Simulation summary

We ran DFT-PBE on ZrNbHfCN2 (space group Pmmn, no. 59) (2 + 2 superlattice) and found that its mean separation ⟨d⟩ between zirconium and its 6 closest neighbors is 2.286 Å.